Within r2SCAN+D3(BJ), ordered Sn₀.₇₅Ge₀.₂₅S₀.₂₅Se₁.₇₅ (No. 156) is found to have a lattice constant a of 3.752 Å and a lattice constant c of 24.63 Å.

A 2D slab of HfZrTaSe₆ (No. 146) (2-layer) was studied in r2SCAN+D3(BJ), where its work function equals 5.04 eV.

Within r2SCAN+D3(BJ), Sn₂PtS₄Se₂ (No. 8) is found to have a volume of 22.7 Å³/atom.

The (112̄0) surface of AuSnBi (No. 156) (film thickness 4.2 Å) was studied in r2SCAN-L, where its work function equals 4.34 eV.

Zr3Ga3Al (C2/m) was studied in PET-MAD-S 1.6 (machine-learned potential) (remark: without LO-TO splitting), where its highest zone-center phonon frequency equals 359 cm-1.

Within r2SCAN+SOC, Sb substituting for P in YRu4P12 (Im-3) (1 in 24) (remark: doubtful: the average over energy may be far from the value at the Fermi level itself, and can even change the other way) is found to have a density of states within about 0.4 eV of the Fermi level of 0.167 states/eV per atom.

Within r2SCAN+SOC, Hf₄PtGa₃ (No. 25) is found to have a density of states within about 0.4 eV of the Fermi level of 0.519 states/eV per atom.

ordered Hf₀.₅Zr₀.₅N (No. 150) was studied in PBEsol, where its density of states within about 0.4 eV of the Fermi level equals 0.549 states/eV per atom and its energy of mixing from ZrN and HfN in the P-62m structure equals 1.918 meV/atom.

Within PBEsol, Sn substituting for Sb (site 5 of 7) in In4Al3Sb7 (Cm) (1 in 21) (remark: doubtful) is found to have a substitution energy of 0.65 eV.

Within HSE06, a substitutional arsenic impurity at the tin site (As_Sn) (site 2 of 6) in Sn₃Ge₄ (No. 1) (sublattice concentration 1/12) is found to have a density of states within about 0.4 eV of the Fermi level of 0.144 states/eV per atom.

Pt₂Cu₄Al₉ (No. 146) was studied in PBEsol, where its density of states within about 0.4 eV of the Fermi level equals 0.235 states/eV per atom.

A neutral S vacancy (site 4 of 4) in Mg2Zn3S4Se (Imm2) (30-atom cell) was studied in r2SCAN, where its mean outward shift of the defect site's first shell of neighbours equals -0.148 Å and its largest shift of a host atom equals 0.750 Å.

Within r2SCAN+D3(BJ)-ATM, a substitutional vanadium impurity at the titanium site (5-fold site) in Ti₃SiO₈ (No. 8) (sublattice concentration 1/9) (remark: doubtful: it includes the strain energy of another functional's geometry) is found to have a substitution energy of 2.03 eV.

RhPd₅ (No. 65) was studied in PET-OMAD-S (machine-learned potential), where its volume equals 14.4 Å³/atom.

Within vdW-DF, orthorhombic YFeO₃ is found to have a density of states within about 0.4 eV of the Fermi level of 0.601 states/eV per atom, a spin polarisation near the Fermi level of -53.80 % and a largest spin moment on one atom of 2.499 μB.

Within HSE06, In substituting for Re in a sheet of ZrReSe4 (1 in 6) is found to have a density of states within about 0.4 eV of the Fermi level of 0.281 states/eV per atom.

LaAg₂Al₂ (No. 139) was studied in TM, where its density of states within about 0.4 eV of the Fermi level equals 0.620 states/eV per atom.

Within HISS, a neutral S vacancy (next to 6 Ti) in ZrTi3C2S2 (P3m1) (32-atom cell) is found to have a density of states within about 0.4 eV of the Fermi level of 0.264 states/eV per atom.

Within PET-OMAD-S (machine-learned potential), the (110) surface of V9Mo2 (C2/m) (7.9 Å film) is found to have a surface energy of 2.84 J/m2.

Within HSE06, a neutral arsenic-on-rhodium antisite defect (As_Rh) in Ca₂Rh₃As (No. 166) (24 atoms per supercell) is found to have a density of states within about 0.4 eV of the Fermi level of 0.337 states/eV per atom.

LaPtGa3 (I4mm) was studied in r2SCAN, where its density of states within about 0.2 eV of the Fermi level equals 0.429 states/eV per atom.

Within r2SCAN, the (101̄0) surface of EuHgPb (No. 186) (film thickness 4.3 Å) is found to have a net magnetic moment of 2.46 μB/atom.

The (110) surface of Sr₃Ca₄Zn (No. 123) (film thickness 8.2 Å) was studied in r2SCAN, where its density of states within about 0.2 eV of the Fermi level equals 1.195 states/eV per atom.

Within r2SCAN+D3(BJ)-ATM, a neutral niobium vacancy (V_Nb) in ZrTi₄NbN₆ (No. 156) (48 atoms per supercell) is found to have a density of states within about 0.4 eV of the Fermi level of 0.379 states/eV per atom.